Computed values

[DFT (r2SCAN)] CMo2 in Pbcn, orthorhombic, substitutional manganese on the carbon site: net Bader charge of manganese = -0.72 e, atomic magnetic moment of manganese = 0 μ_B, relaxation volume = 10.3 Å³, shortest Mn-Mo interatomic distance = 2.26 angstrom
[DFT (r2SCAN)] cubic NiSi2 in Fm-3m, Mn_i defect: net Bader charge of manganese = 0.24 e, atomic magnetic moment of manganese = 1.63 μ_B, relaxation volume = 5.2 Å³, shortest Mn-Si interatomic distance = 2.41 angstrom, shortest Mn-Ni interatomic distance = 2.74 angstrom
[DFT (r2SCAN)] hexagonal TiB2 in P6/mmm, vacancy-mediated manganese diffusion, on Ti's site, paired with a vacancy of Ti: Q_Bader(Mn), lowest-energy state = 0.99 e, magnetic moment of Mn in the lowest-energy state = 2.88 μ_B, relaxation volume in the lowest-energy state = -3.0 Å³, minimum Mn-B distance in the ground state = 2.33 angstrom, minimum Mn-Ti distance in the ground state = 2.99 angstrom
[DFT (r2SCAN)] hexagonal Ti3SiC2 in P63/mmc, Mn_i defect: net Bader charge of manganese = -0.46 e, atomic magnetic moment of manganese = 2.09 μ_B, relaxation volume = 10.6 Å³, shortest Mn-Si interatomic distance = 2.23 angstrom, shortest Mn-Ti interatomic distance = 2.51 angstrom